Mo(110)-(2×1) with 0.5 ML of O in threefold hollow sites, Cl atom (bonded to 3 Mo of the surface) of reacted HfCl4 (split into Cl3Hf (on Mo and O) and Cl (on Mo)), surface coverage 0.89 nm⁻²; PBEsol ΔSCF on r2SCAN+rVV10 geometries (remark: not checked against measurements; other products may be lower); core-level Cl 2p3/2 binding-energy shift (relative to Cl bonded to Hf in gaseous HfCl4, after adding the adsorbate-free surface's work function): -2.03 eV
gaseous PtS, name: platinum monosulfide; binary-encounter-Bethe (BEB) theory on Hartree-Fock orbitals with an ωB97M-V threshold (remark: not checked against measurements; Hartree-Fock's electronic state may differ from DFT's); total electron-impact ionization cross section at 70 eV: 9.95 Å²; total electron-impact ionization cross section at 100 eV: 9.57 Å²; total electron-impact ionization cross section at 200 eV: 7.56 Å²; total electron-impact ionization cross section at 500 eV: 4.45 Å²; total electron-impact ionization cross section at 1000 eV: 2.70 Å²
tetragonal PbTiO3 (P4mm), interstitial Cu; DD-RSH-CAM (remark: a lower state may be missing; a further charge may be stable; this method missed its lab check); highest stable charge: 2 e; lowest stable charge: 0.00 e
bare Ru(0001), dicarbonyl(methylcyclopentadienyl)(nitrosyl)molybdenum adsorbed, 1.01 nm² cell; optB88-vdW//r2SCAN+rVV10 (remark: not checked against measurements); molecular adsorption energy (negative if bound): -4.08 eV
amorphous indium zinc oxide with an atomic In:Zn ratio of 1:3, Zn atom (bonded to 4 O at 1.87 to 2.05 Å), pristine structure from quench run 3; DFT (r2SCAN) (remark: such values missed their lab check; a learned potential made the glass); quadrupole coupling C_Q of ⁶⁷Zn: -27.1 MHz; field-gradient asymmetry η: 0.67
Ca-doped, O-deficient Pca2_1 HfO2 with Ca on 3.12% of cation sites and O vacancies on 1.56% (charge-compensating) plus 1.56% (uncompensated) of the O sites, 0 GPa, one Hf31CaO62 quasirandom supercell, spatially uniform +P to −P switching, cross-plane oxygen motion through Pbcm; r2SCAN+rVV10 (remark: this method missed its lab check; real films switch at far lower fields); intrinsic coercive field from the path's steepest slope (forward): 17.6 MV/cm; intrinsic coercive field from the path's steepest slope (backward): 17.7 MV/cm
otherwise H-covered 4H-SiC(0001) with bilayer steps, reaction SiCl3CH3(g) → SiCl2CH3* + Cl* (dissociative adsorption) at two neighbouring atoms of a step's edge (bare C and bare C), 2.62 nm² cell; rev-vdW-DF2//r2SCAN+rVV10 (remark: not checked against measurements); reaction energy (from the separated reactants to the product): -1.27 eV
the reaction SiHBr3* → SiBr3* + H* on Si-terminated tetragonal MoSi2(112); RPBE//rev-vdW-DF2; energy of the transition state relative to the gas-phase reactant: 0.80 eV
monoclinic HfO2 (P21/c), interstitial Co, in its lowest form at each charge; DFT (r2SCAN) (remark: not checked against measurements); transition level above valence band (+2/+1): 2.35 eV; pressure coefficient of the transition level's height above the valence band (+2/+1): 5 meV/GPa; pressure coefficient of the transition level's depth below the conduction band (+2/+1): 0 meV/GPa
single silver atom substituted into the tungsten lattice 4.6 Å beneath the (100) face; BEEF-vdW on rescaled rev-vdW-DF2 geometries (remark: the same calculation in rev-vdW-DF2 missed its lab check on pure metals); substitution energy (Ag taken from solid Ag, W returned to solid W): 2.76 eV
YF3(010) slab, reaction Y* + F* + Si(CH3)3(OCH3)(g) → Y(OCH3)* + SiF(CH3)3(g) at a top Y atom (originally bonded to 8 F), surface area of 1.66 nm² per cell; RPBE//r2SCAN+rVV10 (remark: not checked against measurements); reaction energy of the ligand's uptake: 0.19 eV
amorphous AlOF, reaction Al* + 3 F* + 3 Zn(C2H5)2(g) → Al vacancy + Al(C2H5)3(g) + 3 ZnF(C2H5)(g) at a top Al atom (originally bonded to 4 F and 2 O), reconstructed surface, 1.39 nm² cell; RPBE//r2SCAN+rVV10 (remark: r2SCAN+rVV10 missed its lab check on which materials etch; one site of one small amorphous model); overall reaction energy per atom removed: 5.19 eV
1.3×10²¹ cm⁻³ Al-doped SiC (polytype 4H, P63mc, C-site dopant fraction 2.78%), ordered array of neutral impurities on quasi-cubic (k) sites, 4 nearest-neighbor Si, pure host's r2SCAN lattice, local symmetry 3m, spin-orbit coupling neglected; LAK on r2SCAN geometries (remark: not checked against measurements; another form is close in energy, and other methods may prefer it); calculated mean energy of the second-lowest majority-spin impurity band in the gap (above the valence band edge): 1.27 eV; calculated bottom of the second-lowest majority-spin impurity band in the gap (above the valence band edge): 1.02 eV; calculated top of the second-lowest majority-spin impurity band in the gap (above the valence band edge): 1.56 eV; filling of the second-lowest majority-spin impurity band in the gap: 100 %; share on Al of the second-lowest majority-spin impurity band in the gap: 21 %; share on Al's neighbors of the second-lowest majority-spin impurity band in the gap: 30 %
WCl5 adsorbed on OH-terminated amorphous Al2O3 (7.2 OH nm⁻²), molecular adsorption, coverage 0.90 nm⁻²; r2SCAN+rVV10 (remark: one small patch, and a learned potential made the glass; the surface is metastable, as it has a lower form); deformation energy of the surface: 0.45 eV; deformation energy of the adsorbate: 0.57 eV; interaction energy of the deformed adsorbate and surface: -3.15 eV; nonlocal dispersion term of the adsorption energy: -0.49 eV; zero-point energy change on adsorption: 0.02 eV; highest harmonic wavenumber of the adsorbate: 408 cm-1
Au (Fm-3m), O trapped at a vacancy, vacancies in equilibrium, under 1 bar each of H2O and H2, if no compound forms; DFT (r2SCAN) (remark: not checked against measurements); log10 of the solubility in O atoms per host atom (100 °C): -48.3; log10 of the solubility in O atoms per host atom (400 °C): -27.1; log10 of the solubility in O atoms per host atom (800 °C): -17.1
amorphous InGaZnO4 quenched at 3 K/ps, O atom (bonded to 3 In and 1 Ga; 2.94 Å from the defect) at an O vacancy (charge +2; the missing O was bonded to 1 In, 1 Ga and 2 Zn; nearest metals Zn at 2.1 Å, Zn at 2.3 Å, In at 2.5 Å, Zn at 3.0 Å and Ga at 3.1 Å); DFT (r2SCAN) (remark: not checked against measurements; a learned potential made the glass; includes a lasting rearrangement of the glass; without the cell's charged background, about 0.2 eV higher per unit of positive charge; with the core hole its sign may differ); initial-state O 1s binding-energy shift (relative to its element's mean in the defect-free film): 0.06 eV; initial-state O 1s binding-energy shift (relative to the same atom without the defect): -0.16 eV
wurtzite zinc oxide, Cu_{Zn}–V_{Zn} pair, charge -1, spin 1, about Cs symmetry, nucleus: O with 1 Cu at 1.82 Å and 2 Zn at 1.94 Å, 1.82 Å from the atom with the most spin; hybrid DFT (HSE06); net p spin on the atom (in its PAW sphere): 0.352 electrons
near-interface oxygen vacancy at SiO2/4H-SiC(11-20), mixed C/Si coordination (1 C, 1 Si), 0.6 Å inside a-SiO2 from interface 2; hybrid DFT (HSE06) (remark: one site in one model; this method missed its lab check); isotropic C-13 hyperfine coupling of the atom with the most spin (charge state +1): 100.9 MHz
hydroxylated α-cristobalite SiO2(101) (single silanols, 4.9 OH/nm²), C atom (in C6H14O3V; bonded to H, O and 2 C; one of 2 alike) of the adsorbed product of the step O-H* + VO(OiPr)3 → O-VO(OiPr)2* + iPrOH, surface coverage 0.61 nm⁻²; r2SCAN ΔSCF on r2SCAN+rVV10 geometries (remark: not checked against measurements; the product may have lower forms); core-level C 1s binding-energy shift (relative to C bonded to H, O and 2 C in gaseous VO(OiPr)3): 0.23 eV; initial-state part of the C 1s shift (relative to C bonded to H, O and 2 C in gaseous VO(OiPr)3): 0.76 eV; final-state (screening) part of the C 1s shift (relative to C bonded to H, O and 2 C in gaseous VO(OiPr)3): -0.53 eV
Co(CH3CH(CH2)NC(CH3)NCH(CH3)CH3)(iPr-amd) adsorbed on Co(0001), iPr-amd: N,N'-diisopropylacetamidinate; optB88-vdW//rev-vdW-DF2 (remark: the same calculation in rev-vdW-DF2 missed its lab check); formation energy (against Co(s), CH4(g), NH3(g) and H2(g)): 11.80 eV
hydroxylated monoclinic ZrO2(-111), with 4.5 bridging OH per nm², reaction O-H* + Ru(tmm)(CO)3 → O-Ru(CO)3(tmm·H)* (Ru(tmm)(CO)3 = tricarbonyl(trimethylenemethane)ruthenium) at a full inhibitor layer of butanal (bound by butanal + H* → C4H9O*; 3.0 per nm²), less one molecule per cell,, 1.33 nm² cell, gas at 10 Pa; transition-state theory on optB88-vdW//r2SCAN+rVV10 (remark: not checked against measurements; from a constrained structure, not a true saddle; the product can fall back, so it assumes a further step that takes 1 s; the true top may be higher; with estimated vibrations); log10 of the net rate per site in s⁻¹, ignoring competing reactions (150 °C): -5.2; log10 of the net rate per site in s⁻¹, ignoring competing reactions (250 °C): -6.8; log10 of the net rate per site in s⁻¹, ignoring competing reactions (350 °C): -7.8
isolated neutral Ni–Hg diatomic system, lowest-lying state found, measured from the free-atom dissociation limit; scalar-relativistic CCSD(T) (remark: not checked against measurements); interaction energy (0.8 Å apart): 465.3 eV; interaction energy (0.9 Å apart): 285.0 eV; interaction energy (1 Å apart): 179.9 eV; interaction energy (1.1 Å apart): 115.6 eV; interaction energy (1.2 Å apart): 74.76 eV; interaction energy (1.3 Å apart): 48.23 eV
amorphous Si4O5N2, one triplet O2 molecule, at one cell's lowest site, centred 2.69 Å from the nearest atom of the undisturbed glass, closest contact O to O 2.77 Å; r2SCAN on r2SCAN+rVV10 geometries (remark: not checked against measurements; a learned potential made the glass; the search can miss sites where the gas takes an electron or reacts); solution energy (from the free gas, negative if bound): 0.03 eV
gas-phase reaction Ti(NEtMe)4 → TiH(NEtMe)3 + MeN=CHMe; ωB97M-V//PBE0-D3(BJ) (remark: not checked against measurements); reaction enthalpy at 298 K: 164.7 kJ/mol; Gibbs energy of reaction at 298 K and 1 bar: 114 kJ/mol; Gibbs energy of reaction at 500 K and 1 bar: 77 kJ/mol; Gibbs energy of reaction at 700 K and 1 bar: 40 kJ/mol
shorted Al0.75Sc0.25N thin-film capacitor (wurtzite structure, (0001) orientation) with TiB2(0001) electrodes terminated by titanium, 8 cation planes thick, ordered alloy with zigzag chains of the rarer cation, AlB2-type TiB2 strained to fit the film, abrupt single-domain model, at the interface that the polarization points toward; r2SCAN+rVV10 (remark: not checked against measurements; the electrode is strained by up to 6.8%); areal density of contacts from the film's N to the electrode's Ti: 2.8 per nm²; shortest length of contacts from the film's N to the electrode's Ti: 2.56 Å; mean length of contacts from the film's N to the electrode's Ti: 2.56 Å; areal density of contacts from the film's Al to the electrode's Ti: 25.1 per nm²; shortest length of contacts from the film's Al to the electrode's Ti: 2.82 Å; mean length of contacts from the film's Al to the electrode's Ti: 2.85 Å
gaseous PtCl, name: platinum monochloride; binary-encounter-Bethe (BEB) theory on Hartree-Fock orbitals with an ωB97M-V threshold (remark: not checked against measurements; Hartree-Fock's electronic state may differ from DFT's); total electron-impact ionization cross section at 10 eV: 0.0810 Å²; total electron-impact ionization cross section at 12 eV: 0.735 Å²; total electron-impact ionization cross section at 15 eV: 2.20 Å²; total electron-impact ionization cross section at 20 eV: 4.60 Å²; total electron-impact ionization cross section at 30 eV: 7.47 Å²; total electron-impact ionization cross section at 50 eV: 9.64 Å²
3C-SiC (F-43m) with Sb on 0.926% of the C sites (4.5×10²⁰ cm⁻³), periodic array of neutral dopants, at the undoped r2SCAN lattice, no spin-orbit coupling; TASK on r2SCAN geometries (remark: not checked against measurements); Fermi level above the conduction band edge: 0.270 eV
the gas-phase dissociative electron attachment e⁻ + HfCl3(OH) → HfCl3⁻ + OH; r2SCAN-D4//ωB97X-D3(BJ) (remark: not checked against measurements); thermochemical threshold energy at 0 K: 4.57 eV
diamond cubic Si (Fd-3m), Pt on Si's site next to interstitial H, charge 0, spin 1/2, about Cs symmetry, nucleus: Si with 4 Si at 2.35 to 2.36 Å, 3.95 Å from the atom with the most spin, mean of 2 alike; PBEsol on HSE06 geometries (remark: the isotropic part lacks core polarization); isotropic ²⁹Si hyperfine coupling a: -13.8 MHz; axial ²⁹Si hyperfine coupling b (A∥ = a + 2b): -2.87 MHz
TaRuTe4 (Pmn21), r2SCAN structure, axes a < b < c; LAK + Boltzmann transport with a constant mean free path (remark: the same calculation in r2SCAN missed its lab check; without dispersion, so weakly bound layers or chains may lie too far apart; a component's sign depends on the scattering that is assumed; so anisotropic that a polycrystal's value can lie far from the mean); ordinary weak-field Hall coefficient at 295 K (negative if electron-like) (field along a): 44.7 ×10⁻¹⁰ m³/C; ordinary weak-field Hall coefficient at 295 K (negative if electron-like) (field along b): 3.13 ×10⁻¹⁰ m³/C; ordinary weak-field Hall coefficient at 295 K (negative if electron-like) (field along c): -0.248 ×10⁻¹⁰ m³/C; ordinary weak-field Hall coefficient at 295 K (negative if electron-like) (averaged over directions): 15.9 ×10⁻¹⁰ m³/C
Sr on the Hf sublattice paired with a missing O atom at the 180° ferroelectric domain wall on (010) in polar orthorhombic (Pca2₁) Hf0.5Zr0.5O2, tetragonal displacement pattern kept, polar layers unshifted, cations ordered on alternate (001) planes, 0 charge state, defect at (x, y, z) = (0, 0, 0) and (0.25, -0.25, 0.25) of the nonpolar parent cell, 3-fold O site, areal defect density 1/(53 Å²) on the wall, which moves with no O leaving its cation tetrahedron; PBEsol on r2SCAN+rVV10 geometries (remark: not checked against measurements); barrier for the same area of wall without the defect: 0.127 eV
gas-phase reaction Ge(NH2)2(NMe2)2 → Ge(NH2)(NMe2)2 + NH2; ωB97M-V//PBE0-D3(BJ) (remark: not checked against measurements); bond dissociation enthalpy at 298 K: 361.8 kJ/mol; Gibbs energy of reaction at 298 K and 1 bar: 310 kJ/mol; Gibbs energy of reaction at 500 K and 1 bar: 274 kJ/mol; Gibbs energy of reaction at 700 K and 1 bar: 238 kJ/mol